Calculated properties

HSE06 on r²SCAN geometries gives a Ga atom (with a share of the trapped electrons; neighbours O at 1.84, 1.84, 1.86 and 1.89 Å; nearest metal Ga at 2.70 Å; 2.25 Å from the defect) at an O vacancy (charge 0; the missing O was bonded to 1 In, 1 Ga and 2 Zn; nearest metals In at 1.9 Å, Zn at 2.0 Å, Zn at 2.2 Å, Ga at 2.3 Å and Zn at 3.6 Å) in a-InGaZnO4 at a low density of 5.53 g/cm³ (remark: such values missed their lab check; a learned potential made the glass; the sign means little, as η is near 1) a ⁷¹Ga quadrupole coupling constant (C_Q) of 17.9 MHz and an electric-field-gradient (EFG) asymmetry η of 0.91.
LAK on r²SCAN geometries predicts that a Ga atom (bonded to 4 O at 1.80 to 1.89 Å) (the 2nd highest in coupling of 4 such) in amorphous In-Ga-Zn oxide (In:Ga:Zn = 1:3:2) (defect-free, quenched sample 4) (remark: such values missed their lab check; a learned potential made the glass) has a ⁷¹Ga quadrupole coupling constant (C_Q) of -13.9 MHz.
HSE06 on r²SCAN geometries predicts that a Ga atom (bonded to 4 O at 1.81 to 1.92 Å) (the 2nd highest in coupling of 3 such) in amorphous oxide with a metal composition of In:Ga:Zn = 1:2:1 (defect-free, melt-quenched sample 2) (remark: such values missed their lab check; a learned potential made the glass) has a ⁷¹Ga quadrupole coupling constant (C_Q) of 17.5 MHz.
r²SCAN gives a Ga atom (bonded to 5 O; 3.61 Å from the defect) at an O vacancy holding two H (charge 0; as two H on metals; the missing O was bonded to 1 In and 2 Ga; nearest metals Ga at 1.9 Å, In at 2.4 Å, In at 3.1 Å, Ga at 3.3 Å and Ga at 3.4 Å) in amorphous In-Ga-O with In:Ga = 1:2 (remark: such values missed their lab check; a learned potential made the glass; includes a lasting rearrangement of the glass) a ⁷¹Ga quadrupole coupling constant (C_Q) of -13.1 MHz and an electric-field-gradient (EFG) asymmetry η of 0.74.
r²SCAN gives a Ga atom (neighbours O at 1.81, 1.84, 1.85 and 1.92 Å; nearest metal In at 3.09 Å; 2.06 Å from the defect) at an O vacancy (charge +2; the missing O was bonded to 1 In and 2 Ga; nearest metals Ga at 2.1 Å, In at 2.3 Å, Ga at 2.8 Å, In at 3.4 Å and Ga at 3.4 Å) in amorphous In-Ga oxide (In:Ga = 3:1) (remark: such values missed their lab check; a learned potential made the glass; includes a lasting rearrangement of the glass) a ⁷¹Ga quadrupole coupling constant (C_Q) of 19.0 MHz and an electric-field-gradient (EFG) asymmetry η of 0.86.
r²SCAN predicts that a Ga atom (bonded to 5 O at 1.87 to 1.96 Å) (the higher in coupling of 2 such) in Ga2O3 in the amorphous state (defect-free, melt-quenched sample 3) (remark: such values missed their lab check; a learned potential made the glass) has a ⁷¹Ga quadrupole coupling constant (C_Q) of 14.9 MHz and an electric-field-gradient (EFG) asymmetry η of 0.24.
r²SCAN gives a Ga atom (bonded to 4 O; 3.80 Å from the defect) at an O vacancy (charge 0; the missing O was bonded to 1 Ga and 3 Zn; nearest metals Ga at 1.6 Å, Zn at 1.8 Å, Zn at 2.5 Å, Zn at 2.7 Å and Ga at 3.6 Å) in amorphous Ga-Zn oxide (Ga:Zn = 1:1) (remark: such values missed their lab check; a learned potential made the glass) a ⁷¹Ga quadrupole coupling constant (C_Q) of 19.6 MHz and an electric-field-gradient (EFG) asymmetry η of 0.15.
r²SCAN predicts that a Ga atom (bonded to 4 O; 3.36 Å from the defect) at an O vacancy (charge 0; the missing O was bonded to 2 In and 1 Ga; nearest metals Ga at 1.5 Å, In at 1.8 Å, In at 2.5 Å, Ga at 3.4 Å and Zn at 3.5 Å) in amorphous oxide with a metal composition of In:Ga:Zn = 3:1:2 (remark: such values missed their lab check; a learned potential made the glass) has a ⁷¹Ga quadrupole coupling constant (C_Q) of -17.6 MHz and an electric-field-gradient (EFG) asymmetry η of 0.55.
r²SCAN gives a Ga atom (bonded to 4 O at 1.84 to 1.91 Å) in amorphous oxide with a metal composition of In:Ga:Zn = 2:1:1 (defect-free, melt-quenched sample 4) (remark: such values missed their lab check; a learned potential made the glass) a ⁷¹Ga quadrupole coupling constant (C_Q) of 12.2 MHz and an electric-field-gradient (EFG) asymmetry η of 0.71.
r²SCAN predicts that a Ga atom (bonded to 4 O at 1.80 to 1.89 Å) in amorphous In-Ga-O with In:Ga = 1:5 (defect-free, melt-quenched sample 1) (remark: such values missed their lab check; a learned potential made the glass) has a ⁷¹Ga quadrupole coupling constant (C_Q) of 20.3 MHz and an electric-field-gradient (EFG) asymmetry η of 0.74.
LAK on r²SCAN geometries gives a Ga atom (with a share of the trapped electrons; neighbours O at 1.90, 1.91 and 1.92 Å; nearest metal Ga at 2.57 Å; 1.36 Å from the defect) at an O vacancy (charge 0; the missing O was bonded to 2 Ga and 1 Zn; nearest metals Ga at 1.4 Å, Ga at 1.7 Å, Zn at 2.0 Å, Zn at 3.0 Å and In at 3.2 Å) in amorphous oxide with a metal composition of In:Ga:Zn = 2:1:2 (remark: such values missed their lab check; a learned potential made the glass) a ⁷¹Ga quadrupole coupling constant (C_Q) of 16.4 MHz and an electric-field-gradient (EFG) asymmetry η of 0.71.
LAK on r²SCAN geometries predicts that a Ga atom (bonded to 4 O at 1.83 to 1.86 Å) (the highest in coupling of 3 such) in amorphous oxide with a metal composition of In:Ga:Zn = 2:2:1 (defect-free, melt-quenched sample 8) (remark: such values missed their lab check; a learned potential made the glass) has a ⁷¹Ga quadrupole coupling constant (C_Q) of 11.7 MHz.
r²SCAN predicts that a Ga atom (bonded to 4 O at 1.80 to 1.89 Å) in amorphous oxide with a metal composition of In:Ga:Zn = 1:1:2 (defect-free, melt-quenched sample 5) (remark: such values missed their lab check; a learned potential made the glass; the sign means little, as η is near 1) has a ⁷¹Ga quadrupole coupling constant (C_Q) of -14.9 MHz and an electric-field-gradient (EFG) asymmetry η of 0.91.
LAK on r²SCAN geometries predicts that a Ga atom (bonded to 5 O at 1.88 to 1.98 Å) in amorphous In-Ga-O with In:Ga = 1:1 (defect-free, melt-quenched sample 1) (remark: such values missed their lab check; a learned potential made the glass) has a ⁷¹Ga quadrupole coupling constant (C_Q) of 7.6 MHz.
r²SCAN gives a Ga atom (neighbours O at 1.85, 1.85 and 1.89 Å; H at 1.60 Å; nearest metal Ga at 3.03 Å; 1.6 Å from the defect) at an O vacancy holding one H (charge +1; as H on metal; the missing O was bonded to 2 In, 1 Ga and 1 Zn; nearest metals Ga at 1.9 Å, Zn at 2.5 Å, In at 2.7 Å, In at 3.1 Å and In at 3.6 Å) in amorphous oxide with a metal composition of In:Ga:Zn = 3:2:1 (remark: such values missed their lab check; a learned potential made the glass) a ⁷¹Ga quadrupole coupling constant (C_Q) of 22.3 MHz and an electric-field-gradient (EFG) asymmetry η of 0.23.
HSE06 on r²SCAN geometries predicts that a Ga atom (bonded to 4 O; 2.73 Å from the defect) (the lower in coupling of 2 such) at an O vacancy holding two H (charge +2; as one H on metal and a hydroxyl; the missing O was bonded to 1 Ga and 3 Zn; nearest metals Ga at 1.7 Å, Zn at 2.0 Å, Zn at 2.1 Å, Zn at 2.4 Å and Ga at 3.3 Å) in amorphous In-Ga-Zn oxide (In:Ga:Zn = 1:3:6) (remark: such values missed their lab check; a learned potential made the glass; includes a lasting rearrangement of the glass; the sign means little, as η is near 1) has a ⁷¹Ga quadrupole coupling constant (C_Q) of 11.5 MHz.
LAK on r²SCAN geometries predicts that a Ga atom (bonded to 4 O at 1.82 to 1.90 Å) in amorphous In-Ga-Zn oxide (In:Ga:Zn = 1:1:4) (defect-free, quenched sample 4) (remark: such values missed their lab check; a learned potential made the glass) has a ⁷¹Ga quadrupole coupling constant (C_Q) of -18.6 MHz.
LAK on r²SCAN geometries gives a Ga atom (bonded to 4 O; 3.52 Å from the defect) at interstitial H (charge +1; as a hydroxyl; nearest metals Ga at 2.4 Å, Zn at 2.5 Å, Ga at 2.7 Å, Ga at 2.8 Å and Zn at 2.8 Å) in amorphous Ga-Zn oxide (Ga:Zn = 2:1) (remark: such values missed their lab check; a learned potential made the glass) a ⁷¹Ga quadrupole coupling constant (C_Q) of 22.4 MHz.
r²SCAN predicts that a Ga atom (neighbours O at 1.80, 1.84 and 1.93 Å; H at 1.58 Å; nearest metal Zn at 2.95 Å; 1.58 Å from the defect) at an O vacancy holding one H (charge +1; as H on metal; the missing O was bonded to 1 In, 1 Ga and 2 Zn; nearest metals Ga at 1.7 Å, Zn at 2.1 Å, In at 2.5 Å, Zn at 2.8 Å and Zn at 3.5 Å) in amorphous In-Ga-Zn oxide (In:Ga:Zn = 4:2:3) (remark: such values missed their lab check; a learned potential made the glass) has a ⁷¹Ga quadrupole coupling constant (C_Q) of 22.8 MHz and an electric-field-gradient (EFG) asymmetry η of 0.39.
r²SCAN predicts that a Ga atom (bonded to 4 O; 3.61 Å from the defect) at an O vacancy holding one H (charge +1; as H on metal; the missing O was bonded to 2 Ga and 2 Zn; nearest metals Ga at 1.7 Å, Zn at 2.5 Å, Zn at 2.7 Å, Zn at 3.4 Å and Ga at 3.6 Å) in amorphous Ga-Zn-O with Ga:Zn = 1:2 (remark: such values missed their lab check; a learned potential made the glass; includes a lasting rearrangement of the glass; the sign means little, as η is near 1) has a ⁷¹Ga quadrupole coupling constant (C_Q) of -7.1 MHz and an electric-field-gradient (EFG) asymmetry η of 1.
r²SCAN gives a Ga atom (bonded to 5 O; to 4 O without the defect; 2.76 Å from the defect) at interstitial H (charge +1; as a hydroxyl; nearest metals Ga at 2.5 Å, Zn at 2.6 Å, Ga at 2.8 Å, Ga at 3.4 Å and Zn at 3.5 Å) in amorphous Ga-Zn-O with Ga:Zn = 5:1 (remark: such values missed their lab check; a learned potential made the glass; includes a lasting rearrangement of the glass) a ⁷¹Ga quadrupole coupling constant (C_Q) of 15.1 MHz and an electric-field-gradient (EFG) asymmetry η of 0.27.
r²SCAN predicts that a Ga atom (bonded to 6 O at 1.90 to 2.11 Å) in amorphous oxide with a metal composition of In:Ga:Zn = 4:1:1 (defect-free, melt-quenched sample 3) (remark: such values missed their lab check; a learned potential made the glass) has a ⁷¹Ga quadrupole coupling constant (C_Q) of -7.7 MHz and an electric-field-gradient (EFG) asymmetry η of 0.68.
r²SCAN gives a Ga atom (bonded to 4 O; to 5 O without the defect; 2.44 Å from the defect) at an O vacancy (charge +2; the missing O was bonded to 2 Ga and 1 Zn; nearest metals Zn at 1.6 Å, Ga at 2.4 Å, Ga at 2.7 Å, Zn at 3.5 Å and Ga at 3.5 Å) in amorphous oxide with a metal composition of In:Ga:Zn = 2:3:1 (remark: such values missed their lab check; a learned potential made the glass) a ⁷¹Ga quadrupole coupling constant (C_Q) of 22.4 MHz and an electric-field-gradient (EFG) asymmetry η of 0.71.
HSE06 on r²SCAN geometries predicts that a Ga atom (bonded to 4 O; 3.92 Å from the defect) at an O vacancy holding two H (charge +2; as one H on metal and a hydroxyl; the missing O was bonded to 1 In and 2 Ga; nearest metals Ga at 1.6 Å, Ga at 2.0 Å, In at 2.6 Å, Ga at 3.2 Å and Ga at 3.3 Å) in amorphous oxide with a metal composition of In:Ga:Zn = 1:4:1 (remark: such values missed their lab check; a learned potential made the glass) has a ⁷¹Ga quadrupole coupling constant (C_Q) of 11.7 MHz.